Calculated properties

| crystal | space group | case | theory | computed E_gap [eV] |
|---|---|---|---|---|
| trigonal Au3In4Sn2 | P-3m1 | P-3m1 site ordering, fraction of unlike pairs = 67% | DFT (PBEsol) | 0.00 |